{"compound": "Mg9Zn8Mn8O25", "space_group": "I4/mmm", "method": "r2SCAN", "rigidity modulus [GPa]": 83, "Young's modulus [GPa]": 215}
{"compound": "Cs2Ba2HfNb2O10", "space_group": "Fmm2", "method": "r2SCAN", "rigidity modulus [GPa]": 41, "Young's modulus [GPa]": 102}
{"compound": "Cs6Tl2YTe4F23", "space_group": "P2/m", "method": "r2SCAN+rVV10", "rigidity modulus [GPa]": 7, "Young's modulus [GPa]": 19}
{"compound": "Nb2Mo2C3", "space_group": "C2/m", "method": "r2SCAN", "rigidity modulus [GPa]": 124, "Young's modulus [GPa]": 314}
{"compound": "Hf4SbN4Te", "space_group": "P-3m1", "method": "r2SCAN", "rigidity modulus [GPa]": 67, "Young's modulus [GPa]": 174}
{"compound": "LaCu3Ga2Rh2O12", "space_group": "Pn-3", "method": "r2SCAN", "rigidity modulus [GPa]": 103, "Young's modulus [GPa]": 269}
{"compound": "Ba4Sr12LaAsS16", "space_group": "P-1", "method": "r2SCAN+rVV10", "rigidity modulus [GPa]": 33, "Young's modulus [GPa]": 82}
{"compound": "Cd2TeS", "space_group": "Pmc2_1", "method": "r2SCAN", "rigidity modulus [GPa]": 15, "Young's modulus [GPa]": 42}
{"compound": "W2AlB2", "space_group": "Cmmm", "method": "r2SCAN", "rigidity modulus [GPa]": 153, "Young's modulus [GPa]": 387}
{"compound": "Hf3Zn2N", "space_group": "Fd-3m", "method": "r2SCAN", "rigidity modulus [GPa]": 51, "Young's modulus [GPa]": 135}
{"compound": "Hf4InGaN2", "space_group": "Pmmn", "method": "r2SCAN", "rigidity modulus [GPa]": 101, "Young's modulus [GPa]": 251}
{"compound": "PtAg", "space_group": "P-6m2", "method": "r2SCAN", "rigidity modulus [GPa]": 59, "Young's modulus [GPa]": 160}